Computed values

## GaAl3O6 (space group R-3)
DFT (PBE) results
ΔE relative to the R3 configuration: 3.410 meV atom⁻¹